Computed values

We ran DD-PBE0 on HSE06 geometries on a Se_O center in monoclinic HfO₂ (No. 14) (charge +1, spin 1/2, on the O site with 3 Hf at a mean 2.08 Å, about C1 symmetry, nucleus: Hf with 6 O at 2.04 to 2.19 Å and 1 Se at 2.49 Å, 2.49 Å from the atom with the most spin) (remark: this charge is never the stable one) and found that its atomic spin population (Voronoi partitioning) is -0.004 electrons.
When the antipolar o-phase of ZrO₂ with space group P 2_1/b 2_1/c 2_1/a (Pbca) (in-plane lattice fixed to the polar phase's (011) plane at +3% biaxial strain, most stable orientation of this phase) is calculated with r²SCAN+rVV10 (remark: not checked against measurements), the energy relative to the polar orthorhombic Pca2_1 film is 8.6 meV per formula unit.
We ran r2SCAN on a Ga atom (with a share of the trapped electrons; neighbours O at 1.84, 1.94 and 2.02 Å; nearest metal In at 2.79 Å; 4.09 Å from the defect) at an O vacancy holding one H (charge -1; as H on metal; the missing O was bonded to 1 In and 2 Ga; nearest metals Ga at 1.7 Å, In at 2.0 Å, Ga at 3.0 Å, Ga at 3.5 Å and Ga at 3.5 Å) in a-InGaO (In:Ga = 1:1) (remark: not checked against measurements; a learned potential made the glass; it may ionize in a larger cell; metals trap two of the electrons, and in HSE06 such forms are almost never as stable as charge +1; includes a lasting rearrangement of the glass; without the cell's charged background, about 0.2 eV higher per unit of positive charge; with the core hole its sign may differ) and found that its initial-state Ga 1s core-level shift (CLS) from the mean Ga binding energy in the defect-free film is -0.12 eV and its change in the atom's initial-state Ga 1s binding energy on introducing the defect is -0.31 eV.
When germanium diffusing by the vacancy mechanism in molybdenum carbide (MoC) (No. 187) (substituting for Mo, as a complex with a vacant Mo site) is calculated with r2SCAN (remark: not checked against measurements), the vacancy–solute binding energy, positive for attraction is 0.83 eV.
We ran LAK ΔSCF on r²SCAN geometries on an O atom (neighbours Ga at 1.86 Å (which has 4 O), Zn at 1.95 Å (3 O), Zn at 2.10 Å (4 O), Zn at 2.13 Å (4 O); 2.48 Å from the defect) at an O vacancy holding one H (charge +1; as H on metal; the missing O was bonded to 2 Ga and 1 Zn; nearest metals Zn at 1.9 Å, Ga at 2.0 Å, Ga at 2.5 Å, Ga at 3.1 Å and Ga at 3.2 Å) in a-GaZnO (Ga:Zn = 2:1) (remark: not checked against measurements; a learned potential made the glass; without the cell's charged background, about 0.2 eV higher per unit of positive charge) and found that its O 1s core-level binding energy shift relative to the O average in the defect-free film is 0.54 eV.
When a nearest-neighbor Ga_Hf–La_Hf pair in ordered Hf₀.₅Zr₀.₅O₂ (No. 7) (polar orthorhombic phase, Hf and Zr in alternate (001) planes, charge -1, spin 1/2, about C1 symmetry, nucleus: Hf with 7 O at 2.07 to 2.19 Å, 2.13 Å from the atom with the most spin) is calculated with r²SCAN on HSE06 geometries (remark: this charge is never the stable one), the atomic spin population (Voronoi partitioning) is -0.008 electrons.
We ran rev-vdW-DF2 on SiHI₂ adsorbed on Si-terminated tetragonal MoSi₂(112) precovered with 2.4 (CH₃)₃CN per nm² (supercell area of 1.65 nm²) and found that its nearest-neighbor distance from adsorbate Si to surface Si is 2.40 Å, its d(I–Si) in the adsorbate is 2.52 Å and its d(Si–H) in the adsorbate is 1.50 Å.
When an O atom (bonded to 3 In and 1 Zn at 1.96 to 2.30 Å) in amorphous InGaZnO_x (In/Ga/Zn molar ratio 3/1/1) (defect-free, melt-quenched sample 8) is calculated with LAK on r²SCAN geometries (remark: such values missed their lab check; a learned potential made the glass), the ¹⁷O quadrupole coupling C_Q (eQV_zz/h) is 1.57 MHz.
When the gas-phase dissociative electron attachment e⁻ + Sc(OH)(OEt)2 → Sc(OEt)2⁻ + OH is calculated with CCSD(T)//ωB97X-D3(BJ) (remark: not checked against measurements), the thermodynamic energy threshold E_thr at 0 K is 4.66 eV.
When a Ga atom (bonded to 4 O at 1.82 to 1.88 Å) in a-GaZnO (Ga:Zn = 5:1) (defect-free, melt-quenched sample 7) is calculated with LAK on r²SCAN geometries (remark: such values missed their lab check; a learned potential made the glass), the ⁷¹Ga quadrupole coupling constant (C_Q) is 14.7 MHz.
When an ordered monolayer of the alcohol C4H10O (R-OH → RO* + ½ H2, R = butyl) on clean Ir(111) single-crystal surface (packing density 3.93 molecules/nm², 1 per supercell) is calculated with rev-vdW-DF2 (remark: this kind of calculation missed its lab check), the z_max(molecules) − z_max(uncoated surface), excluding H atoms is 4.9 Å.
When rock salt ZnO with Li on 8.33% of the cation sites and compensating vacancies on 4.17% of the O sites (stress-free, one quasi-random Zn44Li4O46 cell) is calculated with LDA (remark: the same calculation in r2SCAN+rVV10 missed its lab check), the relative energy (wurtzite phase = 0) is 141.1 meV per formula unit.
We ran DD-RSH-CAM on a Ru_Sn center in zinc tin oxide (Zn₂SnO₄) (No. 91) and found that its d_min(Ru–O), q = -1 is 2.02 Å and its Δr(Ru) from the lattice site, q = -1 is 0.04 Å.
When one triplet O2 molecule in Al₂O₃ in non-crystalline form (at the bottleneck of one simulation cell, centered 1.63 Å from the nearest atom of the unperturbed glass, shortest guest–host contact O···Al 2.02 Å) is calculated with rev-vdW-DF2 on r²SCAN+rVV10 geometries (remark: not checked against measurements; a learned potential made the glass; bonds of the glass change; the search can miss sites where the gas takes an electron or reacts; for the intact gas, which may also react with the glass; what the saddle joins is unconfirmed; the gas is partly an ion, which semilocal DFT favours; some of the gas's spin passes to the glass; the barrier is only a lower bound for its path; a lower path may be missing; the top is approximate, as no saddle converged), the activation energy of permeability (peak of the lowest-barrier path across the glass, gas-phase reference) is 4.17 eV and the diffusion barrier (highest point on the lowest-barrier path through the glass, relative to the lowest-energy site) is 3.42 eV.
When the band of the Si-H stretch of SiH bonded to three Si (2 modes per cell) at the reacting site after the step SiH2Cl2(g) → SiH2Cl* + Cl* (at two bonded surface atoms (bare Si and bare Ge)) on Si(110) surface with all other sites capped by H (1.3 nm² surface cell) is calculated with PBEsol (remark: not checked against measurements; the product may have lower forms; rough, from few k-points), the per-cell infrared absorption intensity summed over x and y in the surface plane is 66 km/mol.
We ran RPBE//r²SCAN+rVV10 on the reaction OH* + H* → H2O(g) (recombinative desorption) at an adatom and the nearest rest atom (N-H and Al-OH) on otherwise H-covered AlN(0001)-2×2 with N adatoms (1.00 nm² cell) (remark: r2SCAN+rVV10 missed its lab check on barriers; the saddle may be that of another motion) and found that its activation energy is 2.76 eV.
When the reaction O-GaCl2* + H → O-GaCl* + HCl (ligand's removal by a hydrogen atom; following O-H* + GaCl3 → O-GaCl2* + HCl; the grafted Ga is bonded to one O and one OH of the surface) on SiO₂(101) surface (α-cristobalite) bearing 4.9 OH/nm² as single silanols (1.63 nm² supercell) is calculated with transition-state theory on RPBE//r²SCAN+rVV10 (remark: not checked against measurements), the common logarithm of the barrier-crossing frequency per free site, in s⁻¹, from the gas at 1 Torr and 100 °C is 2.3, the common logarithm of the barrier-crossing frequency per free site, in s⁻¹, from the gas at 1 Torr and 200 °C is 3.0, the common logarithm of the barrier-crossing frequency per free site, in s⁻¹, from the gas at 1 Torr and 300 °C is 3.5 and the common logarithm of the barrier-crossing frequency per free site, in s⁻¹, from the gas at 1 Torr and 400 °C is 3.8.
When the reaction chd* → cyclo[CH2CHCHCHCHCH]* + H* on Ru(0001) precovered with 11.8 H per nm² (1.02 nm² cell, chd: 1,3-cyclohexadiene) is calculated with harmonic transition-state theory on optB88-vdW//rev-vdW-DF2 (remark: the same calculation in rev-vdW-DF2 missed its lab check on clean surfaces' barriers; any barrier to entering the layer is left out; may be too fast, as any rise to the separated fragments isn't counted), the base-10 logarithm of the reaction probability per incident gas molecule at 300 °C, if not blocked by the layer is 0.0.
When WCl5 adsorbed on hydroxylated bixbyite Y2O3(111), with 3.1 bridging OH per nm² (coverage 0.52 per nm², reacted: split into WCl4 (on O and Y) and Cl (on Y), 1 W-Cl bond opened) is calculated with RPBE-D3//r²SCAN+rVV10 (remark: not checked against measurements; other products may be lower), the energy of reactive adsorption from the gas phase, negative for exothermic adsorption is -4.44 eV.
We ran RPBE//r²SCAN+rVV10 on the ligand transfer F* + Ga(CH3)3 → CH3* + GaF(CH3)2, which hands CH3 to a top Hf atom (originally bonded to 6 F) on HfF₄(100) slab (1.52 nm² supercell) (remark: r2SCAN+rVV10 missed its lab check on barriers; a lower path may exist) and found that its intrinsic barrier from the adsorbed state is 0.11 eV, its apparent activation barrier relative to the separated reactants is 0.40 eV and its reverse activation energy from the adsorbed products is 0.10 eV.
When an atomic C adsorbate on the (111)-oriented surface of Co (No. 225) (unreconstructed vicinal (332) surface, close-packed B-type steps (triangular microfacet), terrace width 11.3 Å, one C atom per 7.3 Å of step length) is calculated with PBEsol (remark: the same calculation in r2SCAN+rVV10 missed its lab check), the step-edge binding energy Eb (most favourable terrace site to most favourable step site, positive for attraction to the step) is 0.50 eV, the change in step formation energy per unit length when C moves from a terrace site to a step site is -69 meV/Å, the base-10 logarithm of the occupation of the most favourable step site relative to the most favourable terrace site (dilute Boltzmann approximation, 25 °C) is 8.5, the base-10 logarithm of the occupation of the most favourable step site relative to the most favourable terrace site (dilute Boltzmann approximation, 200 °C) is 5.4 and the base-10 logarithm of the occupation of the most favourable step site relative to the most favourable terrace site (dilute Boltzmann approximation, 400 °C) is 3.8.
When a surface O atom (bonded to 3 W, and to Ti of the adsorbate; 0.3 Å above the adsorbate-free surface's top heavy atom; one of 2 alike) beside the adsorbed product of the step TiCl4 → TiCl3* + Cl* on W(110), with half a layer of O in threefold hollows (2×1) (coverage 0.88 per nm²) is calculated with r²SCAN+rVV10 (remark: the product may have lower forms), the minimum bond distance r_min(O–W) is 2.04 Å, the longest O–W bond is 2.54 Å and the bond length between surface O and adsorbate Ti is 1.87 Å.
We ran LAK on r²SCAN geometries on an O atom (bonded to 3 In and 1 Zn; 3.27 Å from the defect) at interstitial H (charge -1; as a hydroxyl; nearest metals Zn at 2.3 Å, Zn at 2.5 Å, In at 2.6 Å, In at 2.6 Å and In at 2.8 Å) in a-InZnO (In:Zn = 1:2) (remark: such values missed their lab check; a learned potential made the glass; it may ionize in a larger cell; metals trap two of the electrons, and in HSE06 such forms are almost never as stable as charge +1; includes a lasting rearrangement of the glass) and found that its ¹⁷O quadrupole coupling C_Q (eQV_zz/h) is -0.72 MHz.
When wurtzite Zn₀.₆₇Mg₀.₃₃O:Ge with 4.17% cation-site substitution and 4.17% of cation sites vacant for charge compensation (σ = 0, single SQS configuration, Zn₂₈Mg₁₆Ge₂O₄₈) is calculated with r²SCAN+rVV10 (remark: this method missed its lab check), the ion-clamped dielectric constant perpendicular to c is 3.58 and the out-of-plane optical dielectric constant (parallel to c) is 3.64.